DFT results

crystal	symmetry	system	theory	remark	maximum local spin moment [μ_B]
NpNi2Ge2	I4/mmm	(100) surface, 4.0 Å film	GGA-PBEsol	not the ground state; doubtful	3.467
CmO₂	Fm3̄m	-	r²SCAN	-	5.925